{"formula": "C6H6* on Ir(211)", "xc": "rev-vdW-DF2", "shortest bond from adsorbate C to surface Ir [Å]": 2.15, "longest C-C bond length within the adsorbate [Å]": 1.47}